Simulation summary

(001)-oriented orthorhombic As2Zr3 surface (#62), d_slab = 10.1 Å by DFT (r2SCAN) → work function 3.9 eV